Computed values

cubic BN (F-43m) containing 2.7×10²¹ cm⁻³ substitutional Cd on B sites (3.12% site fraction), periodic array of neutral dopants, at the undoped r2SCAN lattice, no spin-orbit coupling
functional: LAK on r2SCAN geometries
remark: not checked against measurements; the valence band edge is ill-defined
calculated centroid of the lowest minority-spin in-gap impurity band above the VBM: 0.41 eV
calculated onset of the lowest minority-spin impurity band in the gap relative to E_VBM: 0.21 eV
calculated upper edge of the lowest minority-spin in-gap impurity band above the VBM: 0.96 eV
occupancy of the lowest minority-spin impurity band in the band gap: 98 %
localization on Cd of the lowest minority-spin impurity band in the gap: 25 %
percentage of the lowest-energy minority-spin dopant-induced gap band residing on atoms next to cadmium: 47 %

short-circuited RuAl(110)/Hf0.5Zr0.5O2(001)/RuAl(110) capacitor with a ferroelectric Pca2_1 film, 8 cation planes thick, ordered alloy, CsCl-type RuAl strained to fit the film, abrupt single-domain model, polarization counted from cubic fluorite, with 1/2 O removed and 1/2 F added for each outermost cation at its top interface, polarized away from the top interface, at the interface that the polarization points away from
functional: r2SCAN+rVV10
remark: not checked against measurements
d_int (last cation plane of the film to first plane of the electrode): 2.85 angstrom
rumpling of the electrode's first atomic plane: 0.39 angstrom
Q_Bader/A of the electrode's nearer half: 1.92 e/nm²
Bader atomic charge averaged over the film's outermost F atoms: -0.88 e
Bader atomic charge averaged over the film's outermost O atoms: -1.35 e
Δz_max of the film's F beyond its outermost cations: 1.41 angstrom

interstitial H near the interface of HfO2/SiO2 on Si0.75Ge0.25(001) strained to Si, 1.4 Å into the amorphous SiO2 from interface 4, the lower (001) face of Si0.75Ge0.25 against SiO2, bonded to 1 Si at charge +1, bonded to 1 Si at charge -1
functional: HSE06 hybrid DFT
remark: one site in one model; its rebonding leaves an atom further out short of a bond
net magnetic moment (spin only) in charge state -1: 0.00 μB
distance from the H atom to its nearest bonded neighbor, Si, in the -1 charge state: 1.497 angstrom
Q(H) from IAO analysis, charge state -1: -0.17 e

wurtzite ZnO (P63mc), Pt on Zn's site, neutral, 2 unpaired electrons, Pt relaxed off the site, 1e20 defects/cm³, averaged over directions
functional: HSE06 (partly with r2SCAN force constants) + T-matrix and Boltzmann transport
remark: the same calculation in r2SCAN missed its lab check; leaves out scattering by the defect's spin or reorientation
lattice thermal conductivity suppression (1 − κ_L/κ_L,0) at 300 K: 56 %
1/κ_defective − 1/κ_pristine at 300 K: 23 m K/kW

zinc-blende ZnSe (F-43m), P on Zn's site, charge +1
functional: HSE06 hybrid DFT
remark: from a small supercell, whose images affect the defect strongly; rough, as an atom is too loosely held to be harmonic
longitudinal force constant Φ_L(P–Se) for the 4 Se atoms nearest to P: 2.2 eV/Å²

gas-phase ion-pair formation e⁻ + LaPhCl2 → LaCl2⁺ + Ph⁻ + e⁻
functional: CCSD(T)//ωB97X-D3(BJ)
remark: not checked against measurements
thermodynamic energy threshold E_thr at 0 K: 8.27 eV

additional Sn atom dissolved in a-SiC:H (42% H), Fermi level at mid-gap
functional: r2SCAN meta-GGA
remark: not checked against measurements; the glass is a bond-switching model; no lower charge was tried
most stable charge state: 0.00 e

a 2-atom Mg cluster on hydroxylated α-Al2O3(0001), with 15.3 bridging OH per nm², lowest flat-lying form
functional: r2SCAN+rVV10
remark: the flat form isn't level
shortest intracluster Mg–Mg distance: 3.30 angstrom
closest contact with a surface O atom: 2.17 angstrom
total Bader charge of the cluster: 0.39 e
μ_spin(cluster), Hirshfeld: 0.0 μB
E_adh, frozen free-cluster reference (positive = bound): 0.85 eV

clean AlN(10-10), C atom (bonded to 3 F and C; one of 2 alike) of intact adsorbed hexafluoroacetylacetone (enol), coverage 1.08 per nm²
functional: PBEsol ΔSCF on r2SCAN+rVV10 geometries
remark: not checked against measurements; at best metastable, as a reacted form is lower; less sure, as electrons probably drifted into a level that the hole pulls down
core-level C 1s binding-energy shift relative to C bonded to 3 F and C in gaseous Hhfac, a mean over 2 such atoms: -1.62 eV

amorphous In-Ga-Zn oxide (In:Ga:Zn = 1:1:2), O atom (bonded to 2 Ga and 1 Zn at 1.85 to 2.00 Å), defect-free, quenched sample 8
functional: HSE06 on r2SCAN geometries
remark: such values missed their lab check; a learned potential made the glass
¹⁷O NMR quadrupolar coupling parameter C_Q: 4.76 MHz

zircon-type ZrSiO4, P_Si-Al_Si pair, in its lowest form at each charge
functional: HSEsol
remark: the supercell may bias an open shell's anisotropy; not checked against measurements
lowest principal elastic dipole moment at charge +1 and E_F = E_v (positive sign: defect expands the lattice): 1.2 eV
P_2 (principal elastic dipole components ordered P_1 ≤ P_2 ≤ P_3, positive = expansive), q = +1, E_F = E_VBM: 6.0 eV
largest elastic dipole eigenvalue at charge +1, Fermi energy at the valence-band maximum (positive if the lattice expands): 8.0 eV

Na on Ta's site in amorphous Ta4N, mean over sites
functional: RPBE on r2SCAN geometries
remark: not checked against measurements; a learned potential made the glass; only 1 site gave a value; sites were chosen for an easy hop of the host's atom
vacancy binding energy, E_b, with a neighbouring Ta vacancy (positive if attractive): -0.10 eV
E_m (hop into adjacent Ta vacancy): 0.21 eV
ΔE_a vs Ta self-diffusion, vacancy hop (barrier difference − binding): -1.19 eV

HCOOH* dissociation into COOH* + H* on the Mo(321) surface at an acac coverage of 1.8 nm⁻², 1.67 nm² cell, acac: acetylacetonate
functional: harmonic transition-state theory on r2SCAN+rVV10//rev-vdW-DF2
remark: the same calculation in rev-vdW-DF2 missed its lab check on clean surfaces' barriers; the layer has a lower arrangement that the search missed; any barrier to entering the layer is left out
log10(reaction probability per collision from the gas) at 300 °C, site blocking by the layer ignored: 0.0

fourth transition state in the aqueous cleavage of the Si-Si bond of SiF3-Si(SiH3)2GeH3 (a cluster model of SiGe) by HF2⁻, 3 further explicit waters, etchant at 1 mol/L, associative path; at this point: H transfer
functional: ωB97M-V/SMD//B3LYP-D4
charge of the central Si in Knizia's intrinsic atomic orbital scheme: 2.10 e
IAO atomic charge on the departing Si atom: -0.36 e

clean Cr2O3(01-12), reaction Cr* + NbCl5(g) → [1 Nb in Cr's place, with 2 Cl adsorbed]* + CrCl3(g) at a top Cr atom (originally bonded to 5 O), 1.32 nm² cell
functional: RPBE//r2SCAN+rVV10
remark: not checked against measurements
reaction energy for the conversion step: -0.84 eV

aqueous [Sc(C3H3O4)(H2O)5]²⁺ ion, pentagonal bipyramidal, singlet, ligand bound by 2 carboxyl O, protonated at carboxyl O; ligand, in any protonation state: malonate
functional: B3LYP-D4/C-PCM with no outer waters
O–H bond length of the H with the most positive partial charge: 0.972 angstrom
zero-point vibrational energy (ZPVE): 498.6 kJ mol⁻¹
Sc coordination number: 7

TaN (P-62m, No. 189), Ga impurity, rich limits set by the pure elements or spontaneous vacancies, ignoring other compounds
functional: optB86b-vdW on r2SCAN geometries
remark: not checked against measurements; may not be converged with the cell's size; this route is in doubt
Q_int (equilibrium, Ta-rich, from the most stable site): 7.51 eV
Q_int (equilibrium, N-rich, from the most stable site): 10.19 eV

O vacancy in the near-interface region of amorphous SiO2 on a single MoS2 layer, 8.0 Å into the amorphous SiO2 from interface 1, total charge 0, reaction: Si-Si + a free H atom → Si• + H-Si, or a bridge of H
functional: RPBE
remark: one path at one site in one model; may include a change elsewhere in the stack; not checked against measurements
transition-state energy referenced to the bare neutral site and an isolated H atom: 0.29 eV
energy of the final state relative to the neutral site alone and an isolated H atom: -1.74 eV

amorphous In-Ga-O with In:Ga = 1:1, O atom (bonded to 1 In and 2 Ga; 2.75 Å from the defect) at an O vacancy with one H 2.6 Å away (charge -1; as H on metal; the missing O was bonded to 2 In and 1 Ga; the metals nearest to the vacant site are Ga at 1.6 Å, In at 1.9 Å, In at 2.0 Å, Ga at 3.6 Å and In at 3.7 Å)
functional: LAK on r2SCAN geometries
remark: such values missed their lab check; a learned potential made the glass; metals trap two of the electrons, and in HSE06 such forms are almost never as stable as charge +1
¹⁷O NMR quadrupolar coupling parameter C_Q: 4.89 MHz

non-crystalline In–Ga–Zn oxide with [In]:[Ga]:[Zn] = 3:2:1, O atom (bonded to 1 In and 2 Ga; 3.01 Å from the defect) at an O vacancy (charge 0; the missing O was bonded to 1 In, 2 Ga and 1 Zn; nearest metals In at 1.6 Å, Ga at 1.6 Å, Ga at 2.7 Å, Zn at 3.1 Å and Ga at 3.2 Å)
functional: LAK on r2SCAN geometries
remark: such values missed their lab check; a learned potential made the glass; the structure isn't a minimum in HSE06
¹⁷O NMR quadrupolar coupling parameter C_Q: -3.42 MHz

Mo3Al (Pm-3n, No. 223), Si_Al
functional: RPBE on r2SCAN geometries
remark: not checked against measurements
heat of solution of silicon (references: bulk Si and bulk Al): -0.30 eV

amorphous In-Zn oxide (In:Zn = 2:1), In atom (bonded to 5 O; 2.73 Å from the defect) at an O vacancy (charge +2; the missing O was bonded to 3 In and 1 Zn; nearest metals In at 2.3 Å, Zn at 2.4 Å, In at 2.7 Å, In at 2.8 Å and In at 3.0 Å)
functional: r2SCAN meta-GGA
remark: such values missed their lab check, which had only other elements; a learned potential made the glass; includes a lasting rearrangement of the glass
C_Q(¹¹⁵In): -306 MHz
EFG asymmetry parameter η: 0.07

B–O bond cleavage in B(OH)2-OSi(OH)3 (a borosilicate glass cluster model) by OH⁻ in aqueous solution, 2 further explicit waters, etchant at 1 mol/L, associative path
functional: ωB97M-V/SMD//B3LYP-D4
remark: this method missed its lab check
ΔG_RC relative to isolated reactants (T = 25 °C): -37.5 kJ mol⁻¹
first transition-state free energy referenced to the reactants at infinite separation (boron–oxygen bond formation, 25 °C): 6.3 kJ mol⁻¹
relative free energy ΔG of the adduct IM1 at 25 °C (separated reactants taken as zero): 5.0 kJ mol⁻¹
ΔG of the second intermediate vs. separated reactants (adduct, 25 °C): -41.1 kJ mol⁻¹
relative Gibbs energy of TS3 (B-O scission, 25 °C, separated reactants = 0): 7.7 kJ mol⁻¹
Gibbs energy ΔG of the post-reactive complex relative to the reactants at infinite separation (25 °C): -32.3 kJ mol⁻¹

HfZrO4 (Pc), F on O's site next to La on Hf's site, polar orthorhombic phase, Hf and Zr in alternate (001) planes, charge +1, spin 1/2, on the O site with 1 Hf and 2 Zr at a mean 2.11 Å, about C1 symmetry, nucleus: Zr with 7 O at 2.02 to 2.29 Å, 4.02 Å from the atom with the most spin
functional: r2SCAN on HSE06 geometries
remark: a lower, rearranged state exists; the isotropic part lacks core polarization; in a test radical the isotropic part was over 25% off the all-electron value
b(⁹¹Zr) (axial hf coupling, A∥ = a + 2b): -5.71 MHz